Q: What does HSE06 ΔSCF on r2SCAN+rVV10 geometries give for a surface O atom (bonded to 2 Hf, and to Si of the adsorbate; level with the adsorbate-free surface's top heavy atom) beside intact adsorbed SiH4 on bare m-HfO2(001) surface (θ = 0.95 nm⁻²) (remark: its lab check passed, but had no case like this; the surface is metastable, as it has a lower form; at best metastable, as a reacted form is lower; a bond of the surface opens)?
A: The EB(O 1s) (adsorbate-free surface E_vac = 0, calibrated to one experimental line) is 536.80 eV and the O 1s chemical shift referenced to the substrate's own O 1s line is 0.76 eV.